With r2SCAN+rVV10, we obtain for a free-standing (100) film of 6 cation layers cut from antipolar orthorhombic (Pbca) HfO2 (indexed on a 10.0 × 5.2 × 5.0 Å cell, with 2 × (O added as a peroxide) on each face per 26 Å² cell) (remark: not checked against measurements) a mean cation Bader charge in cation layer 1 (counted from the face with the higher vacuum level) of 2.58 e, a mean cation Bader charge in cation layer 2 (counted from the face with the higher vacuum level) of 2.66 e, a mean cation Bader charge in cation layer 3 (counted from the face with the higher vacuum level) of 2.66 e, a mean cation Bader charge in cation layer 4 (counted from the face with the higher vacuum level) of 2.66 e, a mean cation Bader charge in cation layer 5 (counted from the face with the higher vacuum level) of 2.66 e and a mean cation Bader charge in cation layer 6 (counted from the face with the higher vacuum level) of 2.66 e.
With r2SCAN+rVV10, we obtain for free-standing α-Al2O3 in the corundum structure (R-3c, (01-12) slab, thickness = 3 cation layers) (Miller indices referred to a 4.8 × 4.8 × 13.0 Å cell, clean surface) (remark: not checked against measurements) a mean cation Bader charge in cation layer 1 (counted from the face with the higher vacuum level) of 2.48 e, a mean cation Bader charge in cation layer 2 (counted from the face with the higher vacuum level) of 2.51 e and a mean cation Bader charge in cation layer 3 (counted from the face with the higher vacuum level) of 2.50 e.
Calculations on a vacuum-separated ZrO2 (010) slab containing 12 cation layers and constructed from the monoclinic structure (space group P21/c) (uncovered surfaces) with r2SCAN+rVV10 (remark: not checked against measurements) yield a mean cation Bader charge in cation layer 1 (counted from the surface, mean of both faces) of 2.62 e, a mean cation Bader charge in cation layer 2 (counted from the surface, mean of both faces) of 2.66 e, a mean cation Bader charge in cation layer 3 (counted from the surface, mean of both faces) of 2.67 e, a mean cation Bader charge in cation layer 4 (counted from the surface, mean of both faces) of 2.67 e, a mean cation Bader charge in cation layer 5 (counted from the surface, mean of both faces) of 2.67 e and a mean cation Bader charge in cation layer 6 (counted from the surface, mean of both faces) of 2.67 e.
With r2SCAN+rVV10, we obtain for a suspended 6-cation-layer-thick TiO2 membrane cut parallel to the (101) plane of anatase (I41/amd) (2x1 slab supercell without adsorbates) (remark: not checked against measurements) a mean cation Bader charge in cation layer 1 (counted from the surface, mean of both faces) of 2.30 e, a mean cation Bader charge in cation layer 2 (counted from the surface, mean of both faces) of 2.35 e and a mean cation Bader charge in cation layer 3 (counted from the surface, mean of both faces) of 2.36 e.
Calculations on a freestanding (110)-oriented cubic fluorite CeO2 (Fm-3m) film 5 cation layers thick (uncovered surfaces) with r2SCAN+rVV10 (remark: not checked against measurements) yield a mean cation Bader charge in cation layer 1 (counted from the surface, mean of both faces) of 2.31 e, a mean cation Bader charge in cation layer 2 (counted from the surface, mean of both faces) of 2.38 e and a mean cation Bader charge in cation layer 3 (counted from the surface, mean of both faces) of 2.38 e.
Calculations on a freestanding (001)-oriented Hf0.5Zr0.5O2 thin film 6 cation layers thick, cut from the ferroelectric orthorhombic Pca2_1 phase (polar axis c, Hf and Zr in alternate planes, at -1.5% biaxial strain, bare, faces named by its polarization as cut) with r2SCAN+rVV10 (remark: not checked against measurements; the film left that phase as it relaxed, and what it became depends on the search) yield a mean cation Bader charge in cation layer 1 (counted from the polarization's positive face) of 2.59 e, a mean cation Bader charge in cation layer 2 (counted from the polarization's positive face) of 2.65 e, a mean cation Bader charge in cation layer 3 (counted from the polarization's positive face) of 2.65 e, a mean cation Bader charge in cation layer 4 (counted from the polarization's positive face) of 2.65 e, a mean cation Bader charge in cation layer 5 (counted from the polarization's positive face) of 2.65 e and a mean cation Bader charge in cation layer 6 (counted from the polarization's positive face) of 2.59 e.
With r2SCAN+rVV10, we obtain for a free-standing SnO2(101) thin film (rutile, P42/mnm, 6 cation layers) (HCl adsorbed on both faces, 1 per 27 Å² on each) (remark: not checked against measurements) a mean cation Bader charge in cation layer 1 (counted from the surface, mean of both faces) of 2.51 e, a mean cation Bader charge in cation layer 2 (counted from the surface, mean of both faces) of 2.60 e and a mean cation Bader charge in cation layer 3 (counted from the surface, mean of both faces) of 2.60 e.